Computed values

| formula | symmetry | system | method | remark | result |
|---|---|---|---|---|---|
| clean (110) GaP | - | reaction Zn(CH3)2(g) → ZnCH3* + CH3* (dissociative adsorption; ZnCH3 goes to the P atom and CH3 to the Ga atom) at two bonded surface atoms (bare Ga and bare P), calculated in a cell of 1.25 square nanometers | HSE06-D3(BJ)//r²SCAN+rVV10 | its k-points omit Γ, so the gap may be too wide | calculated E_LUMO − E_HOMO of the thin slab before the step (surface states counted) 2.34 eV; slab HOMO energy vs. vacuum before reaction -6.03 eV; vacuum-referenced LUMO level of the slab prior to the reaction -3.69 eV |
| monoclinic diarsenic tritelluride | - | vanadium substitutional on arsenic, 4i Wyckoff site, 6 Te neighbours, mean distance 2.87 Å | DFT-HSE06 | this method missed its lab check | max. stable charge state q 0.00 e; minimum stable charge state -1 e |
| zincblende GeSi | F-43m | gold substitutional on germanium, ordered host, 1×10²⁰ defects per cm³ in charge state +1, excluding free-carrier scattering | PBEsol (partly with r²SCAN force constants) + T-matrix and Boltzmann transport | the same calculation in r2SCAN missed its lab check on dopants that give free carriers; rough, as its electronic state depends on the k-points; the real, disordered material conducts heat much less well; the force constants are rough | average phonon-defect scattering rate at 0.5 THz due to the mass difference only 0.038 ns⁻¹; average phonon-defect scattering rate at 1 THz due to the mass difference only 0.87 ns⁻¹; average phonon-defect scattering rate at 1.5 THz due to the mass difference only 11 ns⁻¹; average phonon-defect scattering rate at 2 THz due to the mass difference only 150 ns⁻¹; average phonon-defect scattering rate at 3 THz due to the mass difference only 32 ns⁻¹; average phonon-defect scattering rate at 4 THz due to the mass difference only 33 ns⁻¹ |
| monoclinic HfO2 (-111) surface after fluorination (18.3 × 10¹⁴ F atoms/cm²) | - | Hf atom (bonded to 3 N and 5 C, and to F of the surface) of intact adsorbed HfCp(NMe2)3, adsorption density 0.76 nm⁻² | r²SCAN+rVV10 | the surface is metastable, as it has a lower form; a bond of the surface opens | minimum bond distance r_min(Hf–N) 2.02 angstrom; Hf-N bond length (max) 2.32 angstrom; minimum bond distance r_min(Hf–C) 2.47 angstrom; Hf-C bond length (max) 2.58 angstrom; interatomic distance of the Hf-F bond (adsorbate to substrate) 2.38 angstrom; vertical position with respect to the top non-H surface atom prior to adsorption 2.8 angstrom |
| copper | Fm-3m | (100) cleavage through a layer of interstitial He, Γ_He = 3.92 nm⁻² (1 per 4 primitive 2D cells), cell charge q = 0, cleaved between atomic planes spaced by 1.79 Å | DFT-r2SCAN | - | decohesion energy without relaxation at a separation of 2.2 Å beyond the equilibrium interplanar spacing 1.801 J m⁻²; unrelaxed W_sep at large separation 2.039 J m⁻² |
| (101)-oriented alpha-cristobalite SiO2 with 4.9 Q3 Si-OH surface sites per nm² | - | band of the O-H stretch of hydrogen-bonded OH bonded to Si (the higher in wavenumber of 2 such; one mode per cell) at the reacting site after the step O-Ru(C5H5)(CO)2* + H2O → O-Ru(OH)(CO)2* + CpH (earlier: RuCpEt(CO)2 binds at O-H and loses Et as C2H6), cell covering 1.6 square nanometres | DFT-PBEsol | such values missed their lab check in r2SCAN+rVV10; the product may have lower forms | wave number (harmonic) 3386 cm⁻¹ |
| the reaction Al(C2H5)3* → Al(C2H5)2* + C2H5* on Al-terminated RuAl(100) precovered with 2.5 acac per nm² | - | 1.61 nm² cell, acac: acetylacetonate | r²SCAN+rVV10//rev-vdW-DF2 | the same calculation in rev-vdW-DF2 missed its lab check on clean surfaces' barriers; the clean surface's cell may differ in width | change in transition-state energy from the clean surface, with both energies relative to the gas 0.78 eV |
| Ga dangling bond (backed by three N) after S addition, near the interface of SiO2 on the polar faces of GaN | - | 0.7 Å deep in GaN, interface 1, Ga-face (0001) GaN/SiO2 | HISS | one site in one model; the site was built around H, so may be tight; a lower structure may be missing; the passivant also bonds to other atoms; not checked against measurements | dissociation energy for release of a free S atom, defect charge q = +1 in both initial and final states 2.59 eV; dissociation energy for release of a free S atom, defect charge q = 0 in both initial and final states 3.48 eV; dissociation energy for release of a free S atom, defect charge q = -1 in both initial and final states 5.72 eV; Eb vs. free S atom (EF = Ev + Eg/2 in GaN, > 0 if bound) 2.59 eV; BE w.r.t. free S atom (positive = bound, EF at GaN CB edge) 5.36 eV |
| protolytic elimination of HF from NbH3F2 + H2 to form NbH4F in the gas phase | - | - | collision-limit rate theory on r²SCAN-D4//ωB97X-D3(BJ) | the same calculation in ωB97M-V missed its lab check on rates; no saddle was found, and the real rate may be far lower | log10 of an upper limit on the rate constant (cm³ molecule⁻¹ s⁻¹) at 100 °C in the high-pressure limit -40.3; log10 of an upper limit on the rate constant (cm³ molecule⁻¹ s⁻¹) at 200 °C in the high-pressure limit -33.3; log10 of an upper limit on the rate constant (cm³ molecule⁻¹ s⁻¹) at 300 °C in the high-pressure limit -28.8; log10 of an upper limit on the rate constant (cm³ molecule⁻¹ s⁻¹) at 400 °C in the high-pressure limit -25.6 |
| amorphous In-Ga-Zn oxide (In:Ga:Zn = 3:1:1) | - | O vacancy (charge +1; the missing O was bonded to 2 In, 1 Ga and 1 Zn; nearest metals Ga at 1.6 Å, In at 2.2 Å, In at 2.3 Å, Zn at 2.6 Å and Ga at 3.2 Å) | DFT-HSE06 | not checked against measurements; a learned potential made the glass; the structure isn't a minimum in HSE06; it may ionize in a larger cell | relative energy referenced to the average of the two adjacent charge states (if positive, not stable at any Fermi level) 1.06 eV |
| the reaction chd* → cyclo[CH2CHCHCHCHCH]* + H* on Mo(110) precovered with 5.3 Br per nm² | - | 1.12 nm² cell, chd: 1,3-cyclohexadiene | harmonic transition-state theory on RPBE//rev-vdW-DF2 | the layer rearranges into a higher form than its reference, and a lower one may exist; any barrier to entering the layer is left out; may be too fast, as any rise to the separated fragments isn't counted | log10 of the reactive uptake coefficient at 300 °C, excluding site blocking by the layer -13.4 |
| 4H-carborundum | P6_3mc | pair made of an arsenic substitutional on silicon and a phosphorus substitutional on silicon, lowest formation energy configuration for each q | DD-r²SCAN | not checked against measurements | Ω_rel at q = 0 5.6 Å^3; rate of change of formation energy with (001) in-plane biaxial tensile strain at charge 0 -167 meV/%; dE_f/dε for uniaxial stress ∥ [100] (ε > 0 in tension, q = 0, min. over orientations) -102 meV/%; strain sensitivity of the defect formation energy under [100] uniaxial tensile stress, signed maximum over orientations (q = 0) 4 meV/% |
| shorted PbZr0.5Ti0.5O3-based FeCAP (P4mm phase, (001) orientation) with Ir(001) electrodes | - | 16 cation planes thick, ending in (Zr,Ti)O2 below and PbO above, ordered alloy, fcc Ir strained to fit the film, abrupt single-domain model, polarized toward the top interface | TASK on r²SCAN+rVV10 geometries | not checked against measurements | through-thickness electric field in the film (positive along P, negative against it) 0.6 MV/cm |
| niobium(III) nitride | P-6m2 | diffusion of interstitial germanium | DFT-r2SCAN | not checked against measurements | barrier to migration parallel to the (001) plane 2.67 eV; upper bound on the 3D migration barrier 3.67 eV; formation energy of the highest transition state for Ge migration, referenced to bulk Ge 12.33 eV; true interstitial energy above the ground-state configuration on a host lattice site 1.78 eV; interstitial migration energy Em along a path that never takes a substitutional site 1.77 eV |
| interstitially incorporated O close to where an amorphous SiO2 film meets a single layer of MoS2 | - | 0.1 Å into the monolayer MoS2 from interface 1, bonded to 1 S at charge 0, bonded to 1 S at charge -2, Fermi level at the VBM of monolayer MoS2, against O2 molecules | HSE06+D3(BJ) | one site in one model; a charge may be bound only by the small cell; not checked against measurements | defect formation energy in charge state -1 1.46 eV |
| one B atom on suspended 1H-WS2 monolayer with a closest-spaced top–bottom pair of S vacancies | - | - | HSE06-D3(BJ) on r²SCAN+rVV10 geometries | r2SCAN+rVV10 missed the one such barrier measured; bonds of the sheet break open; partly strain, at r2SCAN+rVV10's lattice constant | ΔE from the free atom to the saddle point for through-sheet diffusion -4.95 eV; transition-state energy for passing through, relative to an adatom on the pristine sheet -2.80 eV |
| monoclinic HfO2(001) film on an amorphous SiO2 substrate | - | O atom (bonded to 2 Hf at 1.95 to 1.97 Å with an angle of 112°; 4.5 Å from the defect's centre; 0.3 Å into the monoclinic HfO2 from the interface) at interstitial H (charge -1; 4.1 Å into the amorphous SiO2 from the interface) in a stack | HSE06 ΔSCF | atoms' shifts narrowly missed their lab check; one small model of the interface | O 1s core-electron binding energy (CEBE) minus its mean inside the monoclinic HfO2 without the defect -1.47 eV |
| gas-phase abstraction reaction between Cu(Me-amd) and OH producing Cu(CH3NC(CH2)NCH3) plus H2O | - | Me-amd: N,N'-dimethylacetamidinate | transition-state theory with Eckart tunneling on PW6B95-D3(BJ)//ωB97X-D3(BJ) | not checked against measurements; in ωB97M-V at 300 °C it's limited by collisions, so only an upper bound; overstated, as the saddle lies below the reactants; the pair may be trapped as a complex | log10 of the high-pressure-limit rate constant (cm³ molecule⁻¹ s⁻¹) at 100 °C -9.2; log10 of the high-pressure-limit rate constant (cm³ molecule⁻¹ s⁻¹) at 200 °C -9.2; log10 of the high-pressure-limit rate constant (cm³ molecule⁻¹ s⁻¹) at 300 °C -9.2; log10 of the high-pressure-limit rate constant (cm³ molecule⁻¹ s⁻¹) at 400 °C -9.4 |
| rhodium (111) surface, bare before adsorption, with 5.4 × 10¹⁴ Br atoms/cm² adsorbed | - | removal of one surface atom as Rh(g), simulation cell with a 0.75 nm² cross-section parallel to the surface | RPBE//r²SCAN+rVV10 | not checked against measurements; an upper bound; r2SCAN+rVV10's magnetism here may be an artefact | lowest removal energy found among the sites, with any ligands supplied by the surface 5.57 eV |
| non-crystalline In-Zn oxide of metal composition In:Zn = 1:1 | - | O atom (bonded to 2 In and 2 Zn at 1.98 to 2.27 Å), melt-quench model no. 6, without defects | DFT-r2SCAN | such values missed their lab check; a learned potential made the glass | ¹⁷O QCC (C_Q) -1.93 MHz; asymmetry parameter η of the electric field gradient tensor 0.64 |
| gallium monoarsenide | - | pair made of a silicon substitutional on arsenic and a vacancy on the gallium sublattice, total magnetic moment 0 μB for q = -2 and 1 μB for q = -3 | HISS | the pair isn't bound at some charges; such values missed their lab check | relaxation energy in charge state -2, from the equilibrium geometry of charge state -3 0.19 eV; Huang–Rhys factor in charge state -2, starting from the geometry of charge state -3 10; effective vibrational quantum ħΩ at charge -2 along the generalized coordinate Q between charge states -2 and -3 18 meV; relaxation energy in charge state -3, from the equilibrium geometry of charge state -2 0.20 eV; Huang–Rhys factor in charge state -3, starting from the geometry of charge state -2 11; effective vibrational quantum ħΩ at charge -3 along the generalized coordinate Q between charge states -2 and -3 17 meV |
| bixbyite scandium sesquioxide | - | nickel interstitial | DD-RSH-CAM | a lower state may be missing; this method missed its lab check on levels | E_ZPL (hole capture, initial charge +1) 5.05 eV; Franck–Condon shift for hole capture at charge +1 1.38 eV; ⟨ħω⟩ (h⁺ capture, initial q = +1) 69 meV; S (Huang–Rhys, lower bound) for h⁺ capture at q = +1 20.1; classical barrier ΔEb for non-radiative hole capture in the +1 charge state 2.45 eV; PL peak position for radiative hole capture by the +1 charge state 3.67 eV |
| perovskite BaZrO3 with 1 Ba vacancy and 1 O vacancy in 8 formula units | - | lowest arrangement found, stress-free, space group Amm2, pseudocubic axes a ≤ b ≤ c | r²SCAN+rVV10 | this method missed its lab check | soft-mode frequency along the a axis 202 cm⁻¹; ω_soft (E ∥ b) 202 cm⁻¹; frequency of the c-polarised soft phonon 100 cm⁻¹; soft-mode fraction of the ionic dielectric tensor component ε_ion,aa 0.16; relative weight of the soft mode in the phonon part of the permittivity (E ∥ b) 0.16; fraction of the c-axis ionic permittivity due to the soft mode 0.21 |
| gas-phase reaction WF6 + SiH3NHSiH3 → W(N(SiH3)2)F5 + HF | - | second reactant: a molecular model of an imide bridge; surface modeled: silicon nitride | ωB97X-D3(BJ) | - | ΔS_rxn at 298 K and 1 bar -15.3 J/(mol K) |